Simulation summary

## amorphous phase of In-Ga-Zn-O with 1:3:6 cation stoichiometry, Zn atom (with a share of the trapped electrons; neighbours O at 2.00, 2.06 and 2.12 Å; nearest metal Ga at 2.55 Å; 2.35 Å from the defect) at interstitial H (charge -1; as a hydroxyl; nearest metals Ga at 2.3 Å, Zn at 2.3 Å, Zn at 2.6 Å, Zn at 2.7 Å and Zn at 2.8 Å)
HSE06 on r2SCAN geometries results
remark: such values missed their lab check; a learned potential made the glass; metals trap two of the electrons, and in HSE06 such forms are almost never as stable as charge +1
quadrupole coupling C_Q of ⁶⁷Zn: -22.2 MHz
field-gradient asymmetry η: 0.43

## amorphous phase of In-Ga-Zn-O with 2:3:1 cation stoichiometry, Zn atom (bonded to 4 O at 1.93 to 1.96 Å), undefected host, quenched structure no. 4
LAK on r2SCAN geometries results
remark: such values missed their lab check; a learned potential made the glass
quadrupole coupling C_Q of ⁶⁷Zn: 15.6 MHz